crystal  symmetry  case  method  remark  calculated gap between the highest occupied and lowest unoccupied levels [eV]
Cs₂GeCl₅Br  I4mm, no. 107  I(Br), sublattice concentration 1/4  HSE06  -  2.648
2H-ScCuO2  P63/mmc  P substituting for O, 1 in 16  HSE06  doubtful: the run may have ended in a false, metastable or unconverged electronic or spin state  0.178
Sn3Si5C2Ge6  P1  Al substituting for Sn (next to 1 C), 1 in 6  r2SCAN  -  0.000
MgHN  Ama2  C substituting for N, 1 in 16  GW (G₀W₀@r2SCAN)  -  2.427